* layer of adsorbed NO on aluminum-terminated NiAl (100), in-plane cell area 1.0 nm²: RPBE//rev-vdW-DF2 (remark: not checked against measurements) average chemisorption or physisorption energy per adsorbate at 1.0 per nm², negative if bound -3.18 eV, average chemisorption or physisorption energy per adsorbate at 3.0 per nm², negative if bound -3.00 eV, average chemisorption or physisorption energy per adsorbate at 6.0 per nm², negative if bound -2.82 eV
* adlayer of cod on Al/Cu-terminated θ-CuAl2(101), 1.88 nm² cell, cod: 1,5-cyclooctadiene: r2SCAN+rVV10//rev-vdW-DF2 (remark: not checked against measurements; a forced packing, past saturation) average chemisorption or physisorption energy per adsorbate at 4.3 per nm², negative if bound -0.01 eV